Simulation summary

Within DFT (r2SCAN), the neutral argon interstitial in thallium aluminum molybdate in P-3m1, trigonal (36-atom cell, from the pure elements) is found to have a defect formation enthalpy ΔH_f of 0.95 eV. A neutral Ru-on-Pt antisite (5-fold site) in Y2RuPt3Ga4 in P-4m2 (40-atom cell, from the pure elements) was studied in DFT (r2SCAN), where its defect formation enthalpy ΔH_f equals 1.66 eV. Within PET-OMat-S (machine-learned potential), a neutral In vacancy in MgPd3In3 in R-3m (28-atom cell, from the pure elements) is found to have a defect formation enthalpy ΔH_f of 1.29 eV. Within hybrid DFT (HSE06), the neutral lithium interstitial in La2ScFeO6 in P-1, triclinic (30-atom cell, from the pure elements) (remark: not the ground state; doubtful: it includes the strain energy of another functional's geometry) is found to have a defect formation enthalpy ΔH_f of 2.18 eV. Within MACE-MPA-0 (machine-learned potential), a neutral Nb vacancy (site 4 of 6) in Nb14WRh in Cmmm (32-atom cell, from the pure elements) is found to have a defect formation enthalpy ΔH_f of 2.91 eV. A neutral silver vacancy (10-fold site) in Ag6ZnSn2 in Immm, orthorhombic (27-atom cell, from the pure elements) was studied in DFT (LDA) (remark: doubtful: it includes the strain energy of another functional's geometry), where its defect formation enthalpy ΔH_f equals 1.14 eV. A neutral indium vacancy (site 2 of 6) in In6NP2As3 in P1, triclinic (24-atom cell, from the pure elements) was studied in PET-OMAD-S (machine-learned potential), where its defect formation enthalpy ΔH_f equals 3.49 eV. Within r²SCAN+D3(BJ)-ATM, a neutral titanium vacancy (6-fold site) in Ti10CuSb5 in C2, monoclinic (32-atom cell, from the pure elements) is found to have a defect formation enthalpy ΔH_f of 1.71 eV. A neutral magnesium-on-tin antisite defect in MgSn2O3 in Pmmn, orthorhombic (24-atom cell, from the pure elements) was studied in DFT (LDA) (remark: doubtful: it includes the strain energy of another functional's geometry), where its defect formation enthalpy ΔH_f equals -1.81 eV. A neutral vanadium vacancy in a sheet of TiV2Se6 (27-atom cell, from the pure elements) was studied in DFT (r2SCAN), where its defect formation enthalpy ΔH_f equals 4.61 eV. A neutral magnesium-on-copper antisite defect (site 2 of 2) in MgCu6Al in P-6m2, hexagonal (24-atom cell, from the pure elements) was studied in AM05 (remark: doubtful: it includes the strain energy of another functional's geometry), where its defect formation enthalpy ΔH_f equals 0.56 eV. Within DFT (r2SCAN), a neutral zinc vacancy (site 2 of 2) in HgZn2S3 in R3, rhombohedral (24-atom cell, from the pure elements) is found to have a defect formation enthalpy ΔH_f of 4.16 eV. Within hybrid DFT (HSE06), a neutral indium-on-tin antisite defect in Rh6In3B2Sn2 in P-62m, hexagonal (26-atom cell, from the pure elements) (remark: doubtful: it includes the strain energy of another functional's geometry) is found to have a defect formation enthalpy ΔH_f of 0.32 eV. Within PET-OMat-S+D3(BJ) (machine-learned potential), the neutral lithium interstitial in RbMgBO3 in P213, cubic (24-atom cell, from the pure elements) is found to have a defect formation enthalpy ΔH_f of 0.99 eV. A neutral oxygen vacancy in CsTiO6I in P312, trigonal (27-atom cell, from the pure elements) was studied in hybrid DFT (HSE06), where its defect formation enthalpy ΔH_f equals 1.37 eV. Within DFT-PBEsol, the neutral hydrogen interstitial in KAg3CdC6N6 in P312, trigonal (34-atom cell, from the pure elements) (remark: doubtful: the cell isn't fully relaxed) is found to have a defect formation enthalpy ΔH_f of 1.36 eV. The neutral nitrogen interstitial in NbRhCo4 in F-43m, cubic (24-atom cell, from the pure elements) was studied in hybrid DFT (HSE06) (remark: doubtful: it includes the strain energy of another functional's geometry), where its defect formation enthalpy ΔH_f equals 0.16 eV. A neutral niobium vacancy in NbSiC2 in Pmn21, orthorhombic (32-atom cell, from the pure elements) was studied in OFR2 (remark: doubtful: it includes the strain energy of another functional's geometry), where its defect formation enthalpy ΔH_f equals 2.59 eV. A neutral silicon vacancy in ditantalum silicide in Pnma, orthorhombic (24-atom cell, Si-rich) was studied in AM05 (remark: doubtful: it includes the strain energy of another functional's geometry), where its defect formation enthalpy ΔH_f equals 3.90 eV. A neutral silicon vacancy (site 4 of 5) in Ge4Si5C3 in P3m1, trigonal (48-atom cell, from the pure elements) was studied in DFT-PBEsol (remark: doubtful: a label or description may not fit the structure that was computed), where its defect formation enthalpy ΔH_f equals -2.11 eV. Within DFT (LDA), the neutral oxygen interstitial in La7Bi2SbN2 in I4/mmm, tetragonal (24-atom cell, from the pure elements) (remark: doubtful: it includes the strain energy of another functional's geometry) is found to have a defect formation enthalpy ΔH_f of -4.30 eV. A neutral molybdenum-on-cobalt antisite defect (next to 6 Co, 1 Mo, 2 Ni and 3 Ti) in Ti2MoCo6Ni3 in R3m, rhombohedral (36-atom cell, from the pure elements) was studied in SevenNet-0 (machine-learned potential), where its defect formation enthalpy ΔH_f equals 0.41 eV. A neutral manganese vacancy in Cu2MnGaSe4 in I-42m, tetragonal (32-atom cell, from the pure elements) was studied in DFT (r2SCAN) (remark: doubtful: it includes the strain energy of another functional's geometry), where its defect formation enthalpy ΔH_f equals 2.72 eV. A neutral Ti vacancy (site 1 of 3) in Ti3Ta2Nb2N7 in Cm (42-atom cell, from the pure elements) was studied in DFT (r2SCAN), where its defect formation enthalpy ΔH_f equals 3.04 eV.